With optB88-vdW//rev-vdW-DF2, we obtain for the reaction cyclo[CH2CH2CH2CH2CH2CH2]* → cyclo[CH2CH2CH2CH2CH2CH]* + H* on Al-terminated RuAl(100) (remark: the same calculation in rev-vdW-DF2 missed its lab check) a barrier height from the adsorbed reactant to the transition state of 1.50 eV and a transition-state energy relative to the gas-phase reactant of 0.98 eV.

With rev-vdW-DF2//r2SCAN+rVV10, we obtain for atomic F adsorbed on the clean GaP(110) surface (0.80 adsorbates per nm²) (remark: the same calculation in r2SCAN+rVV10 missed its lab check) an E_ads (negative for stable adsorption) of -3.77 eV and an adsorption energy using one-half the total energy of free F2 as the zero of -2.59 eV.

Calculations on the thermal decomposition of gaseous MoCl4 to solid molybdenum and 2 Cl2(g) with RPBE//rev-vdW-DF2 (remark: this method missed its lab check, putting depositions too far uphill) yield an E_elec(products) − E_elec(reactants) of 4.31 eV, a thermodynamic driving force as ΔG of reaction at 200 °C, each gas at 1 bar of 3.83 eV, a thermodynamic driving force as ΔG of reaction at 300 °C, each gas at 1 bar of 3.74 eV and a thermodynamic driving force as ΔG of reaction at 400 °C, each gas at 1 bar of 3.65 eV.

With a collision-limit estimate on PBE0-D3(BJ), we obtain for the gas-phase reaction MgCpCl → MgCp + Cl (remark: not checked against measurements) a maximum possible log10 k∞ at 200 °C, k∞ in s⁻¹ of -34.5, a maximum possible log10 k∞ at 300 °C, k∞ in s⁻¹ of -25.6 and a maximum possible log10 k∞ at 400 °C, k∞ in s⁻¹ of -19.3.

Calculations on the band of the rock of CH2 bonded to C and Si (the higher in wavenumber of 2 such; one mode per cell) at the reacting site after the step O-H* + Si(nPr)(OMe)3 → O-Si(nPr)(OMe)2* + MeOH on a-SiO2 (4.1 OH/nm²) (1.5 nm² surface cell) with r2SCAN+rVV10 (remark: not checked against measurements; one small patch, and a learned potential made the glass; the product may have lower forms) yield an IR intensity per cell with the field normal to the surface of 0.1 km/mol.

Calculations on Cr at an interstitial site (Cr_i) in alpha-Si3N4 [#159] (at the chemical-potential limit giving the lowest formation energy, Δμ(Cr) = 0 eV (elemental reference)) with r2SCAN with HSE06 band edges (remark: a lower state may be missing; an unsure finite-size correction; not checked against measurements) yield a charge-state +3 formation energy (E_F at the VB maximum) of -2.50 eV and a charge-state -4 formation energy (E_F at the VB maximum) of 28.00 eV.

With HSE, we obtain for an O vacancy (charge +1; the missing O was bonded to 1 Ga and 3 Zn; nearest metals Zn at 1.8 Å, Ga at 1.8 Å, Zn at 2.4 Å, Zn at 2.7 Å and Zn at 3.3 Å) in amorphous phase of In-Ga-Zn-O with 1:3:6 cation stoichiometry (remark: not checked against measurements; a learned potential made the glass) an E(q) − [E(q+1) + E(q−1)]/2 (positive means charge state q is never stable) of 1.39 eV.

Calculations on the reaction Ti(NMe2)4 → Ti(NMe2)3* + NMe2* (dissociative adsorption) on bare Si(100), with buckled dimers (p(2×2)) (1.18 nm² cell) with r2SCAN+rVV10 yield a new Ti-Si bond length in the product of 2.56 angstrom and a new N-Si bond length in the product of 1.74 angstrom.

With RPA@PBEsol//r2SCAN+rVV10, we obtain for the reaction O(surface) + H2S(g) → S(surface) + H2O(g) on initially bare bixbyite In2O3(111), after replacing 3.4 O per nm² by S (1.78 nm² supercell) (remark: not checked against measurements) an integral reaction energy at this coverage, averaged from zero coverage of -1.17 eV.

Calculations on N impurity at the Σ9 (221)[1-10] symmetric tilt grain boundary in face-centered cubic Rh (Γ = 1/0.87 atoms/nm²) with RPBE (remark: only its sign in r2SCAN was checked against measurements) yield a ΔW_sep per solute atom (Rice-Wang), as-cleaved solute site, negative for embrittlement of -1.13 eV.

Calculations on the reaction MoCl5 → MoCl4* + Cl* at a full inhibitor layer of bis(dimethylamino)dimethylsilane (bound by SiMe2(NMe2)2 → SiC6H17N2* + ½ H2; 1.2 per nm²), less one molecule per cell, on clean platinum (111) surface (cell footprint 1.67 nm², gas pressure set to 10 Pa) with transition-state theory on r2SCAN+rVV10 (remark: not checked against measurements; the product can fall back, so it assumes a further step that takes 1 s; with estimated vibrations) yield a base-10 logarithm of the per-site net rate in s⁻¹ at 250 °C, assuming no competing reactions of 0.5, a base-10 logarithm of the per-site net rate in s⁻¹ at 400 °C, assuming no competing reactions of 0.6 and a base-10 logarithm of the per-site net rate in s⁻¹ at 550 °C, assuming no competing reactions of 0.6.

With HSE06 on r2SCAN geometries, we obtain for a Zn atom (bonded to 5 O; 3.82 Å from the defect) at an O vacancy (charge 0; the missing O was bonded to 2 In and 1 Ga; nearest metals In at 1.5 Å, Ga at 1.7 Å, In at 2.5 Å, Zn at 3.2 Å and In at 3.5 Å) in low-density non-crystalline InGaZnO4 (mass density 5.53 g/cm³) (remark: such values missed their lab check; a learned potential made the glass) a C_Q(⁶⁷Zn) of 22.7 MHz.